DFT results

crystal	symmetry	case	method	mean lattice thermal conductivity at 300 K by the Boltzmann equation in a learned potential [W/(m K)]	lattice thermal conductivity in its best direction at 300 K by the Boltzmann equation in a learned potential [W/(m K)]	lattice thermal conductivity in its worst direction at 300 K by the Boltzmann equation in a learned potential [W/(m K)]	ratio of the best direction's lattice thermal conductivity to the worst's at 300 K by the Boltzmann equation in a learned potential	mean lattice thermal conductivity with one isotope of each element at 300 K by the Boltzmann equation in a learned potential [W/(m K)]	mean width of the phonons, as a share of their frequency, at 300 K by the Boltzmann equation in a learned potential [%]
Ga3PTe3	Cc	temperature: 300	Boltzmann equation in PET-MAD, on a structure that the potential relaxed and DFT didn't	5.46	6.25	3.95	1.58	5.61	0.78
Ca6GaN5	C2	temperature: 300	Boltzmann equation in PET-MAD, on a structure that the potential relaxed and DFT didn't	2.98	3.94	2.08	1.89	2.99	4.38
Sn3CuPt3Hf3SrSb	R3m	temperature: 300	Boltzmann equation in PET-MAD, on a structure that the potential relaxed and DFT didn't	4.62	6.06	1.74	3.47	4.66	0.77
ordered Mg0.5Zn0.5F2	Cmmm	temperature: 300	Boltzmann equation in PET-MAD, on a structure that the potential relaxed and DFT didn't	10.20	13.92	8.30	1.68	10.33	2.30